| Compound | Space group | Theory | Remark | Heat of formation [eV per atom] |
|---|---|---|---|---|
| tetragonal K4OBrI | I4mm, tetragonal | HSE06 | doubtful: it includes the strain energy of another functional's geometry | -1.48 |
| Cs2IrClBr5 | I4mm | PBEsol | - | -1.17 |